Simulation summary

compound & space group & theory & result \\
\hline
CsP$_{3}$O$_{8}$ & P$\bar{3}$ & r2SCAN & shortest P–O bond length 1.48 angstrom; shortest Cs–O bond length 3.08 angstrom \\
Sc$_{3}$Sn$_{5}$ & Fddd & r2SCAN & real relative permittivity (n² − k²) at 633 nm -1.1; imaginary permittivity ε″ at 633 nm 22 \\
LaMg$_{2}$Zn$_{2}$Ga$_{2}$ & R$\bar{3}$m & r2SCAN & ħω_p 3.89 eV; √⟨v_F²⟩ 7.40 ×10⁵ m/s; ρ·λ 24.4 ×10⁻¹⁶ Ω m²; plasma frequency along the direction where it is lowest 3.13 eV; plasma frequency along the direction where it is highest 4.22 eV; product of resistivity and electron mean free path along the most favourable axis 21.0 ×10⁻¹⁶ Ω m² \\
CaEuI$_{4}$ & P2/m & r²SCAN+rVV10 & mean atoms-in-molecules (AIM) basin volume for Ca 14.7 Å3; mean atoms-in-molecules (AIM) basin volume for Eu 22.0 Å3; mean atoms-in-molecules (AIM) basin volume for I 53.1 Å3 \\
gadolinium oxyhydride (GdHO) & F$\bar{4}$3m & r2SCAN & E_above_hull 0.0 meV atom⁻¹; atomization energy per atom 5.47 eV atom⁻¹; crystallographic density D$_{x}$ 7.49 g/cm3 \\
TmNiAl & P$\bar{6}$2m & r2SCAN & average Bader charge of Tm 1.45 e; average Bader charge of Ni -2.10 e; average Bader charge of Al 0.65 e \\
ZrMnSn & P6$_{3}$/mmc & r2SCAN & volume-specific absorption cross-section σ$_{abs}$/V of a small sphere in H₂O (400–700 nm) 14 μm²/μm³; volume-specific absorption cross-section σ$_{abs}$/V of a small sphere in H₂O (700–1350 nm) 5.6 μm²/μm³ \\
KNa$_{2}$RhH$_{6}$ & P$\bar{3}$m1 & HSE06 & computed E$_{g}$ (direct) 3.88 eV; computed band gap including spin-orbit coupling 3.82 eV; computed minimum vertical band gap in the presence of SOC 3.82 eV \\
Mg$_{4}$NiPt$_{3}$ & I4/mmm & r2SCAN & CIE 1976 lightness 85; a* value 0.00; CIELAB b* 4; CIELAB chroma C* 4 \\
SrYPdSe$_{3}$ & Cmcm & r2SCAN & per-atom electron population of the occupied Y(4d) states 1.9; per-atom electron population of the occupied Pd(4d) states 9.2; Pd 4d-band center vs. E$_{F}$ (occupied states) -2.42 eV; per-atom electron population of the occupied Se(4p) states 4.8; Se 4p-band center vs. E$_{F}$ (occupied states) -2.77 eV \\
Na$_{2}$SrGeS$_{4}$ & R3c & r2SCAN & average Bader charge of Na 0.86 e; average Bader charge of Sr 1.58 e; average Bader charge of Ge 1.42 e; average Bader charge of S -1.18 e \\
Nb$_{5}$Rh & Cmmm & r2SCAN & real relative permittivity (n² − k²) at 633 nm -16; imaginary permittivity ε″ at 633 nm 30 \\